Computed values

Crystal & Space group & Case & Functional & Remark & Result \\
\hline
amorphous SiO2 with 4.1 OH/nm² & - & bis(tert-butylimido)bis(dimethylamido)molybdenum adsorbed on a full inhibitor layer of trimethoxy(propyl)silane (bound by Si(nPr)(OMe)3 + H* → SiC5H13O2* + CH4O; 2.8 per nm²), 1.45 nm² surface unit cell & transition-state theory on rev-vdW-DF2//r²SCAN+rVV10 & not checked against measurements; one patch of a glass that a learned potential made; the slab has a lower form; with estimated vibrations & log10 of the rate constant of molecular desorption in s⁻¹ (150 °C) 12.8 \\
aqueous cleavage of the Si-N bond of Si(OSi(OH)3)(OH)2-NHSiH3 (a cluster model of nitride with silica on it) by HF with H3O⁺ & - & 3 additional explicit water molecules, 1 M preassociated etchant, associative pathway & ωB97M-V/C-PCM//B3LYP-D4 & this method missed its lab check; the change with temperature is unreliable; ωB97M-V's Si-N barriers are far below those from measured etch rates & log10 of the Eyring rate per bond in s⁻¹ (80 °C, 1 mol/L of preassociated etchant) 7.6 \\
2H-MoSe2 (P63/mmc) with As on 1.56% of the Se sites (5.0×10²⁰ cm⁻³) & - & bulk layered crystal, periodic array of neutral dopants, at the undoped r2SCAN+rVV10 lattice, no spin-orbit coupling & LAK on r²SCAN+rVV10 geometries & the same calculation in HSE06 missed its lab check & calculated change in the band gap (undoped host with as many holes in jellium) 0.002 eV \\
amorphous HfO2 with 6.7 OH/nm² & - & reaction O-H* + HfI4 → O-HfI3* + HI at a full inhibitor layer of butylphosphonic acid (bound by BuPO3H2 + OH* → PC4H10O3* + H2O; 3.3 per nm²), cell footprint 1.19 nm², gas pressure set to 10 Pa & transition-state theory on HSE06-D3(BJ)//r²SCAN+rVV10 & not checked against measurements; from a constrained structure, not a true saddle; one patch of a glass that a learned potential made; the true top may be higher; with estimated vibrations & log10 of the net rate per site in s⁻¹, ignoring competing reactions (150 °C) -2.8; log10 of the net rate per site in s⁻¹, ignoring competing reactions (250 °C) -2.7; log10 of the net rate per site in s⁻¹, ignoring competing reactions (350 °C) -2.6 \\
amorphous indium-zinc oxide (5:1 In:Zn) & - & O atom (bonded to 3 In and 1 Zn; 3.59 Å from the defect) at interstitial H (charge +1; as a hydroxyl; nearest metals In at 2.4 Å, In at 2.5 Å, In at 2.6 Å, In at 2.8 Å and In at 3.3 Å) & HSE06 on r²SCAN geometries & such values missed their lab check; a learned potential made the glass & quadrupole coupling C_Q of ¹⁷O 1.92 MHz \\
TiN(001)/a-ZrO2/TiN(001) stack with 5.2 excess O nm⁻² and an interstitial H & - & 8.1 Å from the outermost electrode plane at interface 1, in a-ZrO2, 8.6×10¹³ cm⁻² & r2SCAN & one site in one model; includes a wider rearrangement of the stack; only one void was searched; not checked against measurements & formation energy at the electrode's Fermi level (against H2 molecules) 0.02 eV \\
O-site F in amorphous Ga-Zn mixed oxide ([Ga]:[Zn] = 2:1) & - & 3-fold O site, pre-defect bonds to Ga of 1.86/1.92/2.02 Å & HSE06 (relaxed in HSE06) & a learned potential made the glass; not checked against measurements; one site in one model & transition level below conduction band (+1/-1) -0.01 eV \\
amorphous TiO2 with 4.1 OH/nm² & - & reaction MoCl5 → MoCl4* + Cl* at a full inhibitor layer of aniline (bound by aniline + OH* → C6H6N* + H2O; 2.7 per nm²), cell footprint 1.46 nm², gas pressure set to 10 Pa & transition-state theory on HSE06-D3(BJ)//r²SCAN+rVV10 & not checked against measurements; its electronic state is in doubt; one patch of a glass that a learned potential made; with estimated vibrations & log10 of the rate constant of the reaction from the adsorbed state in s⁻¹ (400 °C) 8.5 \\
CH3C(CH)NCCHN* → CH3C(C)NCCHN* + H* on Al/Co-terminated CoAl(110) & - & - & rev-vdW-DF2 & this method missed its lab check & activation barrier from the adsorbed reactant 0.32 eV \\
cubic AlMo3 & Pm-3n, #223 & bound H–vacancy pair, with the vacancy on the Mo site,, H neighboring 3 Mo and 1 Al, vacancy creation included, reference states: H2(g) for added H, elemental molybdenum for removed Mo & r2SCAN & not checked against measurements & solution energy (without zero-point energy) 2.98 eV; solution energy (with zero-point energy) 3.04 eV \\
clean 2×1 reconstruction of Si(001), using a four-dimer slab cell & - & reaction Si2H6(g) → Si2H5* + H* (dissociative adsorption) at the two atoms of one dimer (bare Si and bare Si), surface cell area 1.18 nm² & HSE06-D3(BJ)//r²SCAN+rVV10 & r2SCAN+rVV10 missed its lab check on barriers & activation barrier (from the adsorbed state) 0.15 eV; transition-state energy (relative to the separated reactants) -0.61 eV; reverse barrier 2.09 eV; overall barrier (largest rise from any state to a later one) 0.15 eV \\
Th at the Ir(111)/TiN(001) coincidence interface & - & 1.02 nm² of interface per solute atom, surface cell ratio 16:11, relative rotation 4.3°, residual TiN strain 3.6% / 0.3% & r2SCAN & not checked against measurements; an idealized interface, with no sites tried inside the TiN & segregation energy from a substitutional site in bulk Ir (negative if bound) (most stable site) -1.75 eV \\
reaction Mo((CH3)3CN)2Cl2* + Al(CH3)3* → Mo((CH3)3CN)2Cl* + Al(CH3)3Cl* on Mo(110) & - & - & r²SCAN+rVV10//rev-vdW-DF2 & the same calculation in rev-vdW-DF2 missed its lab check; only an estimate, as no saddle converged; the top lies below the separated reactants or products & activation barrier from the separately adsorbed reactants 0.84 eV \\
AlMe2Cl adsorbed on bare α-Al2O3(0001) & - & associative (non-dissociative) adsorption at 0.73 nm⁻² & RPBE-D3//r²SCAN+rVV10 & not checked against measurements & adsorption energy (against half a free [AlMe2Cl]2 molecule) -3.31 eV \\
individual Ru adatom on a one-atom-thick Co overlayer lattice-matched to its Ru(0001) substrate & - & - & PBEsol & not checked against measurements; the adatom is metastable, as it's lower once it enters or rearranges the surface; a lower route may have been missed; it's partly embedded in the top layer; functionals disagree on its spin; the added element's arrangement is assumed & hopping diffusion barrier in the easiest direction 0.525 eV \\
germanium & - & Mg_Ge center, net charge -2 e & r2SCAN & - & distance from Mg to Ge (the 4 nearest Ge) 2.51 Å; stretching force constant between Mg and Ge (the 4 nearest Ge) 6.3 eV/Å² \\
a free-standing (110) film of 8 cation layers cut from monoclinic (P21/c) ZrO2 & - & 1×2 cell, bare & PBEsol on r²SCAN+rVV10 geometries & not checked against measurements & surface energy (mean of both faces) 1.37 J/m²; energy relative to the bulk monoclinic (P21/c) phase 412.1 meV per cation; magnitude of the difference between its faces' vacuum levels 0.00 eV \\
β-Si3N4(0001) with 6.0 NH2 and 6.0 NH per nm² & - & etch step (*N)2(*NH)Si(CH3) + HF(g) → (*N)2SiF(CH3)···*NH2 (HF adding across the Si-N back bond (to *NH)), 1.50 nm² cell & HSE06-D3(BJ)//r²SCAN+rVV10 with a ωB97M-V cluster correction & not checked against measurements & adsorption energy before reaction (negative if bound) -0.73 eV; reaction energy (from the separated reactants to the product) 0.57 eV \\
monoclinic IGZO & P2/m, #10 & V_O–Al_Zn, ordered-cation cell, O site, neighbours 2 Ga + 2 Zn, d_avg = 2.03 Å, M = 1 μB (q = +2), M = 0 μB (q = +1), metastable at q = +2 & r²SCAN + one-dimensional multiphonon theory with HSE06 coupling & one charge is never the lowest (negative U); the pair isn't bound at some charges; from an extrapolated curve; near or past the s-wave limit, so it only shows fast capture; such values missed their lab check badly, and real capture can be far faster & direct multiphonon capture cross-section at 300 K (electron capture at charge +2) 6e-12 cm² \\
an adatom of H on free-standing monolayer PdS2 (pentagonal) & - & - & HSE06 & not checked against measurements & binding energy of the free neutral atom to the sheet (positive if bound) 1.21 eV \\
reaction Ir(C2H4)2(Cp)* + O* → Ir(cyclo[CCHCHCHCH])(C2H4)2* + OH* on Ir(111) & - & - & harmonic transition-state theory on rev-vdW-DF2 & this method missed its lab check on barriers; a lower path, on which other bonds change too, may exist & log10 of the forward rate constant in s⁻¹ (200 °C, per site at unit coverages) 6.6; log10 of the forward rate constant in s⁻¹ (300 °C, per site at unit coverages) 7.8; log10 of the forward rate constant in s⁻¹ (400 °C, per site at unit coverages) 8.5; log10 of the backward rate constant in s⁻¹ (300 °C, per site at unit coverages) -13.2 \\
3C-silicon carbide & - & V_C center, 3C polytype, charge +1, spin 1/2, about Cs symmetry, nucleus: Si with 3 C at 1.86 to 1.90 Å, with the most spin & r²SCAN on HSE06 geometries & - & net spin on the atom (in its Voronoi cell) 0.165 electrons \\
TiN(001)/a-Al2O3/TiN(001) stack with 5.2 excess O nm⁻² and an interstitial H & - & 2.5 Å from the outermost atomic plane of the electrode at interface 1, 8.6×10¹³ cm⁻² & HSE06 & one site in one model & number of Bader electrons that the electrode gains from the defect 0.34; Bader charge of the H atom 0.63 e \\
lone copper adatom at a close-packed step on Cu(100) whose edge has magnesium in every second site & - & - & r²SCAN+rVV10 & this method missed its lab check on metal adatoms; the adatom is metastable, as it's lower once it enters or rearranges the surface; the added element's arrangement is assumed & adsorption energy at the step's foot, from the free atom (negative if bound) -3.993 eV \\